We ran r2SCAN+D4 on monoclinic NbS₂I₂ [C2/m] and found that its modulus of elasticity in shear is 12 GPa and its Young modulus is 29 GPa.
We ran DFT-r2SCAN on orthorhombic PrNiIn₂ [Cmcm] and found that its modulus of elasticity in shear is 38 GPa and its Young modulus is 99 GPa.
When orthorhombic Ta₃Ni₄Si₄ [Immm] is calculated with DFT-r2SCAN, the modulus of elasticity in shear is 110 GPa and the Young modulus is 284 GPa.
We ran r2SCAN+U on monoclinic Ac₄Co₃WO₁₂ [P2₁/c] and found that its modulus of elasticity in shear is 57 GPa and its Young modulus is 149 GPa.
When tetragonal ordered Ta₀.₅Nb₀.₅C [P4/nmm] is calculated with DFT-PBEsol, the modulus of elasticity in shear is 226 GPa and the Young modulus is 552 GPa.
When defect chalcopyrite CdGa2Se4 [I-4] is calculated with r2SCAN+rVV10, the modulus of elasticity in shear is 21 GPa and the Young modulus is 55 GPa.
When monoclinic MnCo₂Ir₇ [Pm] is calculated with DFT-r2SCAN, the modulus of elasticity in shear is 175 GPa and the Young modulus is 439 GPa.
When cubic Tl₃YO₆ [Ia3̄] is calculated with DFT-r2SCAN, the modulus of elasticity in shear is 35 GPa and the Young modulus is 97 GPa.
When trigonal RhIr₂ [P3̄m1] is calculated with DFT-r2SCAN, the modulus of elasticity in shear is 216 GPa and the Young modulus is 536 GPa.
When orthorhombic DyRuSi [Pnma] is calculated with DFT-r2SCAN, the modulus of elasticity in shear is 57 GPa and the Young modulus is 150 GPa.
When orthorhombic ordered TiGe₁.₅Si₀.₅ [Pmma] is calculated with DFT-r2SCAN, the modulus of elasticity in shear is 88 GPa and the Young modulus is 211 GPa.
When monoclinic Sc₂HfSe₅ [C2/m] is calculated with r2SCAN+rVV10, the modulus of elasticity in shear is 31 GPa and the Young modulus is 75 GPa.